C$_4$H$_6$Se$_2$ [P2$_1$/c] by r2SCAN+D3(BJ) => calculated energy gap 1.3 eV
BaZrAs$_2$ [P6$_3$/mmc], +1% biaxial strain in the (10-10) plane by HSE06 => calculated energy gap 0.0 eV